Calculated properties

Crystal & Space group & Case & Theory & Remark & Result \\
\hline
orthorhombic Ti3OsB4 & Pmmm & partner: Cu(111) & r2SCAN meta-GGA & - & work of adhesion to Cu(111) by r2SCAN 3.50 J/m² \\
trigonal Pd4Al9O16 & P-3m1 & - & r2SCAN meta-GGA & - & formation energy -2.6 eV per atom \\
HgZnTe (62.5% Hg)/HgMgTe (56.25% Hg) heterojunction, strained to CdTe (001) & - & - & HSE06+SOC & - & electron barrier from the first layer into the second 0.331 eV; hole barrier from the first layer into the second 0.350 eV; theoretical first layer's gap 0.287 eV; theoretical second layer's gap 0.968 eV \\
film of CrB (111) [Cmcm] on VB (111) [Cmcm] & - & - & r²SCAN+rVV10 & - & work of separation 7.12 J/m²; shortest distance across 1.78 Å; contact potential 0.395 eV \\
film of GaN (11-20) [P63mc] on BiGaO3 (001) [Pcca] & - & - & r²SCAN+rVV10 & - & work of separation 2.03 J/m²; shortest distance across 1.88 Å; interface dipole -0.149 eV \\
In3ClF2 & P213 & - & r²SCAN+rVV10 & - & theoretical least direct gap 1.99 eV \\
FeCo (110) [Pm-3m] on a SiC2N4 (110) [Pn-3m] substrate & - & - & r²SCAN+rVV10 with HSE06 band edges & this method failed a lab check: a barrier's change between two metals on one substrate & electron barrier 3.08 eV; hole barrier 2.48 eV \\
LuPO4 (100) [I41/amd]/YPO4 (100) [I41/amd] junction & - & - & r²SCAN+rVV10 with HSE06 band edges & - & valence offset (film less substrate) 0.222 eV; conduction offset (film less substrate) 0.641 eV \\
FeCo3Si8 & Pm-3m & - & r2SCAN meta-GGA & - & bulk modulus 196 GPa \\
SrF2 (110) [Fm-3m]/CaCrO4 (101) [I41/amd] junction, coincidence cell 3 & - & - & r²SCAN+rVV10 with HSE06 band edges & - & valence offset (film less substrate) -2.06 eV; conduction offset (film less substrate) 3.46 eV \\
LiF (100) [Fm-3m]/CsF (100) [Fm-3m] junction & - & - & r²SCAN+rVV10 with HSE06 band edges & - & valence offset (film less substrate) -1.72 eV; conduction offset (film less substrate) 2.78 eV \\
orthorhombic CsY3ThCoNi2C9 & Pmn21 & - & r2SCAN meta-GGA & - & bulk modulus 94 GPa \\